An O atom (neighbours Ga at 1.90 Å (which has 4 O), In at 2.12 Å (5 O), In at 2.30 Å (5 O), In at 2.59 Å (6 O); 3.93 Å from the defect) at an O vacancy (charge +2; the missing O was bonded to 1 In, 1 Ga and 1 Zn; nearest metals In at 2.2 Å, Ga at 2.4 Å, Zn at 2.7 Å, Zn at 2.8 Å and In at 3.2 Å) in InGaZnO4 with an amorphous structure was studied in LAK ΔSCF on r2SCAN geometries (remark: not checked against measurements; a learned potential made the glass; without the cell's charged background, about 0.2 eV higher per unit of positive charge), where its core-level O 1s binding-energy shift (relative to its element's mean in the defect-free film) equals 0.46 eV. Within HSE06 ΔSCF, an O atom (bonded to 2 Si at 1.60 to 1.64 Å with an angle of 152°; 3.3 Å from the defect's centre; 1.0 Å into the amorphous SiO2 from the Si/SiO2 interface at the channel's upper face) at a Si dangling bond (backed by three Si) (charge 0; spin moment 1 μB; 0.7 Å into the Si from the Si/SiO2 interface at the channel's upper face) in a stack of HfO2/SiO2/Si(001) stack with Al doping in the dielectric (remark: atoms' shifts narrowly missed their lab check; one small model of the interface; the mean of any spin-split line) is found to have a core-level O 1s binding-energy shift (relative to the same atom without the defect) of -0.03 eV. Within HSE06 ΔSCF on r2SCAN geometries, Vac_Ti in rutile titania (space group P4_2/mnm) (charge -4, atom: O with 2 Ti at 1.80 to 1.81 Å, 2.1 Å from the defect) (remark: such values missed their lab check) is found to have a core-level O 1s binding-energy shift (relative to the perfect crystal) of -0.54 eV. Sn on Si's site next to a vacancy of O in alpha-quartz SiO2 (space group P3221) (charge +2, atom: O with 1 Si at 1.63 Å and 1 Sn at 1.93 Å, 1.9 Å from the defect) was studied in PBEsol ΔSCF on r2SCAN geometries (remark: such values missed their lab check; an unsure alignment), where its core-level O 1s binding-energy shift (relative to the perfect crystal) equals 1.01 eV. Within HSE06 ΔSCF on r2SCAN geometries, S_O in m-hafnium dioxide (charge +2, on the O site with 3 Hf at 2.04 to 2.14 Å, atom: O with 1 S at 1.72 Å and 3 Hf at 2.15 to 2.27 Å, 1.7 Å from the defect) (remark: such values missed their lab check) is found to have a core-level O 1s binding-energy shift (relative to the same site in the perfect crystal) of 2.63 eV and a core-level O 1s binding-energy shift (relative to the mean over O's sites in the perfect crystal) of 2.37 eV. Within r2SCAN ΔSCF on r2SCAN+rVV10 geometries, an O atom (bonded to C, and to Al of the surface; accepting an H bond from O) of intact adsorbed hexafluoroacetylacetone (enol) on bare alpha-Al2O3 (0001) (at a coverage of 0.73/nm²) (remark: not checked against measurements; at best metastable, as a reacted form is lower; a bond of the surface opens) is found to have a core-level O 1s binding-energy shift (relative to O bonded to C in gaseous Hhfac) of -1.51 eV, an initial-state part of the O 1s shift (relative to O bonded to C in gaseous Hhfac) of -0.96 eV and a final-state (screening) part of the O 1s shift (relative to O bonded to C in gaseous Hhfac) of -0.55 eV. Within PBEsol ΔSCF on HSE06 geometries, an O atom (bonded to 2 Si at 1.63 to 1.71 Å and 2 La at 2.85 to 3.13 Å; 1.2 Å into the amorphous SiO2 from the interface) in a stack of a-La2O3/a-SiO2 stack (remark: atoms' shifts narrowly missed their lab check; one small model of the interface; includes this model's interface dipole) is found to have a core-level O 1s binding-energy shift (relative to the mean line inside the amorphous La2O3) of 3.27 eV, an initial-state part of the O 1s shift (relative to the mean line inside the amorphous La2O3) of 1.71 eV and a final-state (screening) part of the O 1s shift (relative to the mean line inside the amorphous La2O3) of 1.56 eV. Within HSE06 ΔSCF, an O atom (bonded to 3 Ga at 1.83 to 1.93 Å; 6.1 Å into the amorphous InGa3Zn2O8 from the interface) in a stack of a-Al2O3/a-InGa3Zn2O8 stack (remark: atoms' shifts narrowly missed their lab check; one small model of the interface) is found to have a core-level O 1s binding-energy shift (relative to the mean line inside the amorphous InGa3Zn2O8) of 0.52 eV. Within PBEsol ΔSCF on HSE06 geometries, an O atom (bonded to 1 Hf at 1.98 Å and 2 In at 2.10 to 2.21 Å; 0.4 Å into the InP from the interface) in a stack of In-terminated InP(001)/HfO2 heterostructure (remark: atoms' shifts narrowly missed their lab check; one small model of the interface; includes this model's interface dipole) is found to have a core-level O 1s binding-energy shift (relative to the mean line inside the amorphous HfO2) of -0.43 eV, an initial-state part of the O 1s shift (relative to the mean line inside the amorphous HfO2) of -0.04 eV and a final-state (screening) part of the O 1s shift (relative to the mean line inside the amorphous HfO2) of -0.39 eV. An O atom (bonded to N) of intact adsorbed NO on Ru(0001) slab with H adatoms in threefold fcc sites at full monolayer coverage (at a coverage of 0.99/nm²) was studied in RPBE ΔSCF on r2SCAN+rVV10 geometries (remark: not checked against measurements; a bond of the surface opens), where its core-level O 1s binding-energy shift (relative to O bonded to 2 H in gaseous H2O, after adding the adsorbate-free surface's work function) equals -4.53 eV. An O atom (bonded to 1 Al at 1.88 Å and 2 Zr at 2.05 to 2.14 Å; 2.8 Å from the defect's centre; 1.7 Å into the amorphous ZrO2 from the interface) at an O vacancy (charge +2; 3.1 Å into the amorphous ZrO2 from the interface) in a stack of a-ZrO2/a-Al2O3 stack was studied in HSE06 ΔSCF (remark: atoms' shifts narrowly missed their lab check; one small model of the interface; includes a wider rearrangement of the stack), where its core-level O 1s binding-energy shift (relative to the mean line inside the amorphous ZrO2 without the defect) equals 1.24 eV. An O atom (neighbours Ga at 1.98 Å (which has 6 O), In at 2.06 Å (5 O), In at 2.09 Å (5 O); 3.71 Å from the defect) at an O vacancy holding one H (charge +1; as H on metal; the missing O was bonded to 1 In, 1 Ga and 2 Zn; nearest metals Zn at 1.9 Å, Zn at 2.0 Å, Ga at 2.9 Å, Ga at 3.0 Å and In at 3.7 Å) in amorphous In-Ga-Zn oxide (In:Ga:Zn = 4:2:3) was studied in r2SCAN ΔSCF (remark: not checked against measurements; a learned potential made the glass; includes a lasting rearrangement of the glass; without the cell's charged background, about 0.2 eV higher per unit of positive charge), where its core-level O 1s binding-energy shift (relative to its element's mean in the defect-free film) equals -0.28 eV. An O atom (neighbours Zn at 1.93 Å (which has 4 O), Zn at 1.95 Å (3 O), Ga at 1.96 Å (4 O), Zn at 1.97 Å (4 O); 2.86 Å from the defect) at an O vacancy (charge +2; the missing O was bonded to 4 Zn; nearest metals Zn at 2.4 Å, Zn at 2.5 Å, Zn at 2.5 Å, Zn at 2.7 Å and Zn at 3.6 Å) in amorphous Ga-Zn oxide (Ga:Zn = 1:5) was studied in HSE06 ΔSCF on r2SCAN geometries (remark: not checked against measurements; a learned potential made the glass; without the cell's charged background, about 0.2 eV higher per unit of positive charge), where its core-level O 1s binding-energy shift (relative to its element's mean in the defect-free film) equals 1.09 eV. Within HSE06 ΔSCF, an O atom (bonded to 2 Si at 1.61 to 1.62 Å with an angle of 156°; 3.7 Å from the defect's centre; 2.1 Å into the amorphous SiO2 from the interface) at a Si dangling bond (backed by three Si) (charge 0; spin moment 1 μB; 0.9 Å into the Si from the interface) in a stack of SiO2 on Si(001) under 1.5% biaxial tension (remark: atoms' shifts narrowly missed their lab check; one small model of the interface; the mean of any spin-split line) is found to have a core-level O 1s binding-energy shift (relative to the mean line inside the amorphous SiO2 without the defect) of -0.08 eV. An O atom (neighbours Zn at 2.05 Å (which has 4 O), In at 2.10 Å (5 O), In at 2.30 Å (6 O), In at 2.35 Å (6 O); 3.59 Å from the defect) at interstitial H (charge -1; as H on metal; nearest metals Zn at 1.6 Å, Zn at 1.7 Å, In at 3.0 Å, Zn at 3.3 Å and In at 3.4 Å) in non-crystalline In-Zn oxide of metal composition In:Zn = 2:1 was studied in LAK ΔSCF on r2SCAN geometries (remark: not checked against measurements; a learned potential made the glass; usually not the lowest form at this charge; without the cell's charged background, about 0.2 eV higher per unit of positive charge), where its core-level O 1s binding-energy shift (relative to its element's mean in the defect-free film) equals 0.11 eV. Within r2SCAN ΔSCF, an O atom (neighbours Zn at 1.89 Å (which has 4 O), Zn at 1.91 Å (5 O), In at 2.10 Å (6 O); 3.59 Å from the defect) at an O vacancy holding one H (charge -1; as H on metal; the missing O was bonded to 3 In and 1 Zn; nearest metals In at 1.7 Å, In at 2.1 Å, In at 2.5 Å, In at 2.7 Å and Zn at 3.7 Å) in amorphous In-Ga-Zn oxide (In:Ga:Zn = 3:1:2) (remark: not checked against measurements; a learned potential made the glass; it may ionize in a larger cell; metals trap two of the electrons, and in HSE06 such forms are almost never as stable as charge +1; without the cell's charged background, about 0.2 eV higher per unit of positive charge) is found to have a core-level O 1s binding-energy shift (relative to its element's mean in the defect-free film) of -0.81 eV. An O atom (bonded to 1 C at 1.39 Å, 1 Al at 1.99 Å and 1 Ga at 2.18 Å; bonded to the added C; 0.2 Å into the amorphous InGaZnO4 from the interface) at C on O's site with added H (charge +3; 0.3 Å into the amorphous InGaZnO4 from the interface) in a stack of a-Al2O3/a-InGaZnO4 stack was studied in HSE06 ΔSCF (remark: atoms' shifts narrowly missed their lab check; one small model of the interface; includes a wider rearrangement of the stack; atoms move off their sites; a lower structure may be missing), where its core-level O 1s binding-energy shift (relative to the same atom without the defect) equals 1.39 eV. An O atom (bonded to H and C; donating an H bond to O) of intact adsorbed acetylacetone (enol) on adsorbate-free Co(0001) (at a coverage of 1.19/nm²) was studied in r2SCAN ΔSCF on r2SCAN+rVV10 geometries (remark: not checked against measurements), where its core-level O 1s binding-energy shift (relative to O bonded to H and C in gaseous Hacac, after adding the adsorbate-free surface's work function) equals -1.36 eV, its initial-state part of the O 1s shift (relative to O bonded to H and C in gaseous Hacac, after adding the adsorbate-free surface's work function) equals 1.16 eV and its final-state (screening) part of the O 1s shift (relative to O bonded to H and C in gaseous Hacac, after adding the adsorbate-free surface's work function) equals -2.52 eV. Within LAK ΔSCF on r2SCAN geometries, an O atom (neighbours In at 2.08 Å (which has 6 O), In at 2.17 Å (5 O), In at 2.18 Å (4 O); 2.82 Å from the defect) at an O vacancy (charge 0; the missing O was bonded to 3 In; nearest metals In at 1.9 Å, In at 1.9 Å, In at 2.0 Å, Ga at 3.5 Å and In at 3.8 Å) in amorphous oxide with a metal composition of In:Ga:Zn = 3:1:1 (remark: not checked against measurements; a learned potential made the glass) is found to have a core-level O 1s binding-energy shift (relative to its element's mean in the defect-free film) of -0.58 eV. An O atom (of a hydroxyl; neighbours Zn at 1.95 Å (which has 4 O), Zn at 1.99 Å (4 O), Zn at 2.04 Å (4 O); H at 1.030 Å; 1.03 Å from the defect) at interstitial H (charge +1; as a hydroxyl; nearest metals Zn at 2.4 Å, Zn at 2.6 Å, Zn at 2.6 Å, Zn at 2.6 Å and Zn at 2.7 Å) in non-crystalline In-Zn oxide of metal composition In:Zn = 1:2 was studied in HSE06 ΔSCF on r2SCAN geometries (remark: a learned potential made the glass; the structure isn't a minimum in HSE06; without the cell's charged background, about 0.2 eV higher per unit of positive charge), where its core-level O 1s binding-energy shift (relative to its element's mean in the defect-free film) equals 1.35 eV. Within PBEsol ΔSCF on HSE06 geometries, an O atom (bonded to 1 N at 1.49 Å, 1 Ga at 1.91 Å and 1 Zn at 2.19 Å; bonded to the added N; 6.0 Å into the amorphous InGa3Zn2O8 from the interface) at an O vacancy with added N (charge +1; 6.7 Å into the amorphous InGa3Zn2O8 from the interface) in a stack of a-HfO2/a-InGa3Zn2O8 stack (remark: atoms' shifts narrowly missed their lab check; one small model of the interface; includes a wider rearrangement of the stack) is found to have a core-level O 1s binding-energy shift (relative to the mean line inside the amorphous InGa3Zn2O8 without the defect) of 1.98 eV, an initial-state part of the O 1s shift (relative to the mean line inside the amorphous InGa3Zn2O8 without the defect) of 1.94 eV and a final-state (screening) part of the O 1s shift (relative to the mean line inside the amorphous InGa3Zn2O8 without the defect) of 0.04 eV. Within PBEsol ΔSCF on r2SCAN geometries, the (Vac_Sn + Nb_Sn) complex in tetragonal rutile stannic oxide (charge -3, atom: O with 2 Sn at 1.92 to 1.95 Å, 2.2 Å from the defect) (remark: such values missed their lab check) is found to have a core-level O 1s binding-energy shift (relative to the perfect crystal) of -2.44 eV. Within HSE06 ΔSCF, an O atom (bonded to 1 H at 0.96 Å and 1 Ge at 1.74 Å with an angle of 116°; 4.9 Å into the amorphous GeO2 from the interface) in a stack of GeO2 on (001) germanium (remark: atoms' shifts narrowly missed their lab check; one small model of the interface) is found to have a core-level O 1s binding-energy shift (relative to the mean line inside the amorphous GeO2) of 0.52 eV. Within r2SCAN ΔSCF, an O atom (bonded to 2 Zr at 2.08 to 2.28 Å and 2 Hf at 2.16 to 2.21 Å; 2.4 Å from the defect's centre; 4.1 Å into the orthorhombic Hf0.5Zr0.5O2 from the electrode's outer plane that the polarization points away from) at an O vacancy (3.8 Å into the orthorhombic Hf0.5Zr0.5O2 from the electrode's outer plane that the polarization points away from) in a stack of orthorhombic Hf0.5Zr0.5O2 between TiN(111) electrodes with 5.6 more O per nm² (remark: atoms' shifts narrowly missed their lab check; one small model of the interface; the oxide has a head-to-head domain wall; the shift's zero is unsure by a few tenths of an eV) is found to have a core-level O 1s binding-energy shift (relative to the mean line 3 to 5.5 Å from the metal in the orthorhombic Hf0.5Zr0.5O2 without the defect) of 0.03 eV.